r²SCAN predicts that SrVO2(PO4) (space group P21/c) has a bulk modulus B of 84 GPa.